Calculated properties

Crystal, Space group, Case, Theory, V/N [Å^3/atom]
tetragonal Ta₃WMo₄N₄, P4mm, +0.75% biaxial strain in the (001) plane, PET-MAD-S 1.6 (machine-learned potential), 12.4
tetragonal InGa₄N₅, I4̄m2, -, LAK, 12.6
tetragonal Pb₅STe₄, I4/mmm, at 1 GPa, GFN1-xTB (tight binding), 28.4
Ba3TaTi2O9, P4/mmm, -3% uniaxial strain along [100], SevenNet-l3i5 (machine-learned potential), 13.4